First-principles data

| formula | space group | system | method | remark | defect relaxation volume [Å3] |
|---|---|---|---|---|---|
| zirconium disilicide | Cmcm | H at an interstitial site, additional low-energy H_i geometry, neighbours Si ×1 and Zr ×2, nearest pristine-lattice Si site at 1.47 Å | r²SCAN | rough, from a coarse k-mesh | 3.5 |